crystal & space group & method & remark & result & expt. \\
\hline
Sc2ZnAl3 & P63/mmc & r2SCAN meta-GGA & - & largest atomic moment 0.18 μB; magnetisation 0.07 T; size of the spin polarisation at Fermi level 12 %; lead of parallel spins over the best other order 2 meV per magnetic atom & - \\
Sc2Bi & I4/mmm & r2SCAN meta-GGA & - & largest atomic moment 0.49 μB; magnetisation 0.25 T; size of the spin polarisation at Fermi level 34 %; lead of parallel spins over the best other order 31 meV per magnetic atom & - \\
K2Ni(CO3)2 & #166 & r2SCAN meta-GGA & - & largest atomic moment 1.71 μB; magnetisation 0.00 T; lead of parallel spins over the best other order -16 meV per magnetic atom & - \\
Sm4Fe3TiO12 & P-1 & r2SCAN+U & 4f moments left out & largest atomic moment 3.96 μB; magnetisation 0.20 T; lead of parallel spins over the best other order -129 meV per magnetic atom & - \\
KFeAs2 & #8 & r2SCAN meta-GGA & - & largest atomic moment 2.95 μB; magnetisation 0.00 T; size of the spin polarisation at Fermi level 0.0 %; lead of parallel spins over the best other order -330 meV per magnetic atom & - \\
Sr2MnReO6 & #139 & r2SCAN meta-GGA & - & largest atomic moment 3.17 μB; magnetisation 0.21 T; size of the spin polarisation at Fermi level 77 %; lead of parallel spins over the best other order 50.2 meV per magnetic atom & Sr2MnReO6 (double perovskite, P21/c): saturation moment per atom 0.28 μB (4.2 K, at 5 T) \\
LiMnAlF6 & #149 & r2SCAN+U & the magnetic order is undecided & largest atomic moment 4.32 μB; magnetisation 0.00 T; lead of parallel spins over the best other order 0.0 meV per magnetic atom & - \\
Mn3Al2O8 & #2 & r2SCAN meta-GGA & - & largest atomic moment 3.16 μB; magnetisation 0.00 T; lead of parallel spins over the best other order -22 meV per magnetic atom & - \\
Li2CrH4 & #55 & r2SCAN meta-GGA & - & largest atomic moment 2.22 μB; magnetisation 0.66 T; size of the spin polarisation at Fermi level 36 %; lead of parallel spins over the best other order 15 meV per magnetic atom & - \\
Gd2HfOs6 & R-3m & r2SCAN meta-GGA & - & largest atomic moment 7.08 μB; magnetisation 1.01 T; size of the spin polarisation at Fermi level 11 %; lead of parallel spins over the best other order 5 meV per magnetic atom & - \\
Mn6SiBC2 & #38 & r2SCAN meta-GGA & - & largest atomic moment 2.57 μB; magnetisation 1.65 T; size of the spin polarisation at Fermi level 21 %; lead of parallel spins over the best other order 84 meV per magnetic atom & - \\
MgCoGa & #62 & r2SCAN meta-GGA & - & largest atomic moment 1.21 μB; magnetisation 0.00 T; size of the spin polarisation at Fermi level 0.0 %; lead of parallel spins over the best other order -72.2 meV per magnetic atom & - \\
MgCr2HfN4 & #10 & r2SCAN meta-GGA & - & largest atomic moment 2.33 μB; magnetisation 0.00 T; lead of parallel spins over the best other order -140 meV per magnetic atom & - \\
NbSbO & #129 & r2SCAN meta-GGA & - & largest atomic moment 0.59 μB; magnetisation 0.23 T; size of the spin polarisation at Fermi level 40 %; lead of parallel spins over the best other order 9 meV per magnetic atom & - \\
NaTi2O4 & #1 & r2SCAN meta-GGA & the magnetic order is undecided & largest atomic moment 0.39 μB; magnetisation 0.14 T; lead of parallel spins over the best other order 0.0 meV per magnetic atom & - \\
Ru2ClF5 & #5 & r2SCAN+rVV10 & - & largest atomic moment 0.67 μB; magnetisation 0.22 T; lead of parallel spins over the best other order 2 meV per magnetic atom & - \\
Ce2Cr4Al3C3 & #12 & r2SCAN meta-GGA & - & largest atomic moment 1.77 μB; magnetisation 0.00 T; size of the spin polarisation at Fermi level 0.0 %; lead of parallel spins over the best other order -128 meV per magnetic atom & - \\
KOsO4 & I41/a & HSE06 hybrid DFT & - & largest atomic moment 0.31 μB; magnetisation 0.00 T; lead of parallel spins over the best other order -57 meV per magnetic atom & - \\
NaFeH3 & #221 & GGA-PBEsol & - & largest atomic moment 1.52 μB; magnetisation 0.54 T; size of the spin polarisation at Fermi level 78 %; lead of parallel spins over the best other order 93 meV per magnetic atom & - \\
Rb6Fe2Ge5As7 & #160 & GGA-PBEsol & - & largest atomic moment 1.85 μB; magnetisation 0.00 T; size of the spin polarisation at Fermi level 1 %; lead of parallel spins over the best other order -44 meV per magnetic atom & - \\
MoClF2 & Cc & r2SCAN+U & - & largest atomic moment 1.75 μB; magnetisation 0.00 T; lead of parallel spins over the best other order -19 meV per magnetic atom & - \\
Mn3O4 & I41/a & GGA-PBE & - & largest atomic moment 3.73 μB; magnetisation 0.45 T; lead of parallel spins over the best other order -113 meV per magnetic atom & Mn3O4 (body-centred tetragonal, I41/amd): saturation magnetisation 0.274 T (0 K); Mn3O4 (hausmannite, I41/amd): ordered moment 3.25 μB (for Mn, 4.7 K, octahedral B' site) \\
LiCoBO3 & #9 & r2SCAN meta-GGA & - & largest atomic moment 2.40 μB; magnetisation 0.00 T; lead of parallel spins over the best other order -5 meV per magnetic atom & - \\
MnOCl (manganese(III) oxychloride) & #11 & r2SCAN+U & - & largest atomic moment 3.37 μB; magnetisation 0.00 T; lead of parallel spins over the best other order -28 meV per magnetic atom & - \\
Ni2F5 & #15 & GGA-PBE & - & largest atomic moment 1.56 μB; magnetisation 0.00 T; size of the spin polarisation at Fermi level 0.0 %; lead of parallel spins over the best other order -19 meV per magnetic atom & - \\
U2Pt2In & P4/mbm & r2SCAN meta-GGA & the magnetic order is undecided & largest atomic moment 2.17 μB; magnetisation 0.00 T; size of the spin polarisation at Fermi level 0.0 %; lead of parallel spins over the best other order -10 meV per magnetic atom & - \\
MnSnO4 & P21/c & r2SCAN+rVV10 & - & largest atomic moment 2.47 μB; magnetisation 0.00 T; lead of parallel spins over the best other order -21.9 meV per magnetic atom & - \\
SrGdCoO4 & I4mm & r2SCAN+U & - & largest atomic moment 6.86 μB; magnetisation 0.00 T; lead of parallel spins over the best other order -40 meV per magnetic atom & - \\
TiPt4InSi & #123 & r2SCAN meta-GGA & - & largest atomic moment 0.63 μB; magnetisation 0.00 T; size of the spin polarisation at Fermi level 0.0 %; lead of parallel spins over the best other order -5 meV per magnetic atom & - \\
EuRh2As2 & #139 & r2SCAN meta-GGA & - & largest atomic moment 6.87 μB; magnetisation 0.00 T; size of the spin polarisation at Fermi level 0.0 %; lead of parallel spins over the best other order -24 meV per magnetic atom & - \\
NaMn2O4 & #62 & r2SCAN meta-GGA & - & largest atomic moment 3.15 μB; magnetisation 0.00 T; lead of parallel spins over the best other order -20 meV per magnetic atom & - \\
MnRuAl2 & #225 & r2SCAN meta-GGA & - & largest atomic moment 3.39 μB; magnetisation 0.72 T; size of the spin polarisation at Fermi level 18 % & - \\